Calculations on Sb4Te3Se3 [Pmc21] with HSE06+D3 yield a formation energy per atom of -0.17 eV per atom.
With r2SCAN, of the electrons alone, at long wavelengths, we obtain for Ag$_{2}$CdSiSeS$_{3}$ [#8] a refr. index of 2.491 and an optical birefringence of 0.069.
Calculations on Cu$_{2}$Al$_{2}$SeS$_{3}$ [#5] with Boltzmann equation in r2SCAN yield a coherence fraction κ$_{C}$/(κ$_{P}$ + κ$_{C}$) at 300 K from r2SCAN BTE calculations of 1.83 %, a ratio of maximum to minimum directional lattice thermal conductivity at 300 K from the Boltzmann transport equation with the r2SCAN functional of 1.23, a lattice thermal conductivity along the least conductive direction at 300 K (BTE, r2SCAN) of 5.47 W/m·K, a ⟨Γ/ω⟩ (phonon BTE, r2SCAN, 300 K) of 2.43 % and a r2SCAN BTE lattice thermal conductivity at 300 K, averaged over x, y and z of 6.16 W/m·K.
With r2SCAN+rVV10, we obtain for TaCo$_{5}$ [#65] a mass per unit volume of 11.41 g/cm3, an energy relative to the most stable decomposition products of 57 meV atom⁻¹, an atomisation energy per atom of 5.56 eV per atom and a Fermi-level density of states of 0.58 per eV per atom.
Calculations on ScNi$_{2}$(311) [#227] (non-spin-polarized) with r2SCAN yield a surface energy γ of 2.06 J m⁻².
With r2SCAN, we obtain for TiMoTc$_{2}$(221) [#225] a work function φ of 4.05 eV.
With HSE06, we obtain for Ca$_{2}$InTaO$_{6}$ [#146] a theoretical minimum direct energy gap of 5.90 eV and a theoretical band-gap energy (incl. SOC) of 5.74 eV.
Calculations on In2GeTe [I-42d] (carriers: electrons) with HSE06 yield a smallest vertical energy difference, up to 5 eV, between the electron band and the next band near the conduction band edge in HSE06 of 1.18 eV.
Calculations on B2 ScMg [#221] with r2SCAN (remark: the magnetic order is undecided) yield a site magnetic moment (max.) of 0.19 Bohr magnetons, a magnetization of 0.00 T, an abs(P(E$_{F}$)) of 0.00 % and an E(lowest non-FM order) − E(FM) of -1 meV per magnetic atom.
Calculations on Ir$_{2}$Si [#62] with PBEsol yield a mass per unit volume of 17.12 g/cm3, an energy relative to the most stable decomposition products of 33 meV atom⁻¹ and a Fermi-level density of states of 0.48 per eV per atom. In the lab, it shows a density of 17.066 g/cm³ (X-ray).
With Boltzmann equation in r2SCAN, we obtain for BaMnTeO6 [P312] a coherence fraction κ$_{C}$/(κ$_{P}$ + κ$_{C}$) at 300 K from r2SCAN BTE calculations of 1.82 % and a ⟨Γ/ω⟩ (phonon BTE, r2SCAN, 300 K) of 0.90 %.
Calculations on the (10-12) surface of Y2ScS3 [P-3m1] with r2SCAN+rVV10 yield a work function φ of 2.51 eV.
Calculations on Al$_{2}$(CN$_{2}$)$_{3}$ [#167] with Boltzmann equation in r2SCAN yield a coherence fraction κ$_{C}$/(κ$_{P}$ + κ$_{C}$) at 300 K from r2SCAN BTE calculations of 4.69 %, a ratio of maximum to minimum directional lattice thermal conductivity at 300 K from the Boltzmann transport equation with the r2SCAN functional of 1.48, a lattice thermal conductivity along the least conductive direction at 300 K (BTE, r2SCAN) of 12.83 W/m·K, a ⟨Γ/ω⟩ (phonon BTE, r2SCAN, 300 K) of 1.11 % and an orientationally averaged κ$_{lat}$ at 300 K from r2SCAN of 14.89 W/m·K.
Calculations on the (10-16) surface of Cu2HfGa [P63/mmc] with PBEsol yield a surface energy γ of 2.13 J m⁻².
With r2SCAN, we obtain for ZrTaSb [#62] an atomic volume of 20.8 Å³ per atom.
Calculations on MgZnS2 [P-4m2] with r2SCAN with independent particles and HSE06's gap, where absorption reaches 1 per μm yield an E(α = 1 μm⁻¹) of 3.78 eV.